Ti7Mn2 in C2/m, (110) surface, 11.5 Å film | r2SCAN+rVV10 | surface energy per unit area 2.6 J/m2
BaCaIr2N2 in P-4m2, neutral Ca antisite on the Ir site, 24-atom cell, from the pure elements | BLYP (remark: doubtful: it includes the strain energy of another functional's geometry) | formation energy 1.4 eV
Ta2W4GaB7 in C2 | PET-OMAD-S (machine-learned potential) | G_H 147.6 GPa | Hill-averaged Young's modulus 375.5 GPa | highest zone-center phonon frequency of the computed cell 735.8 cm^-1 | Poisson's ratio from the Hill-averaged bulk and shear moduli 0.273 | longitudinal wave speed c_L in a polycrystal 5.805 km s⁻¹ | polycrystalline shear wave velocity 3.246 km s⁻¹
Ga6PAs2Sb3 in Cm, neutral P antisite on the Sb site (site 1 of 3), 36-atom cell, from the pure elements | r²SCAN | formation energy -0.4 eV
Ta3Cr8Ga in P3m1, Fe on the Cr site (site 2 of 4), 1 in 24 | optB88-vdW | D(E) averaged from about 0.4 eV below to about 0.4 eV above E_F 0.882 states/eV per atom
NpSe3 in P21/m, 2D sheet, 2 layers | HSE06+D3(BJ) | net magnetic moment μ 0.8 Bohr magnetons per atom
La2Au4Ag3 in Fmmm | HSE06 (remark: doubtful: it includes the strain energy of another functional's geometry) | enthalpy of formation -0.5 eV/atom
SrPt2In3 in Cmcm, (110) surface, 6.7 Å film | r²SCAN (remark: doubtful) | D(E) averaged from about 0.2 eV below to about 0.2 eV above E_F 0.466 states/eV per atom
HfVO4 in Pmmm | MACE-MPA-0 (machine-learned potential) | G_H 80.02 GPa | Hill-averaged Young's modulus 212.4 GPa | Poisson's ratio from the Hill-averaged bulk and shear moduli 0.327 | longitudinal wave speed c_L in a polycrystal 6.683 km s⁻¹ | polycrystalline shear wave velocity 3.387 km s⁻¹ | elastic Debye temperature θ_D 498.7 K
PtBi2Se in R-3m, Te on the Se site, 1 in 7 | r²SCAN | lattice constant a 4.075 Å | average of the 6 shortest interatomic distances from the doping site 3.172 Å | change in average atomic volume 1.357 %
Mn2FeCo in I-4m2, (100) surface, 3.5 Å film | HSE06 (remark: doubtful: it includes the strain energy of another functional's geometry) | surface energy per unit area 0.0 J/m2
Pt3Ni2Al in Cmmm | PBEsol+DMFT | max. long-lived d moment (PM state) 0.426 μB | largest instantaneous d-shell magnetic moment 1.056 μB | m*/m_band 1.895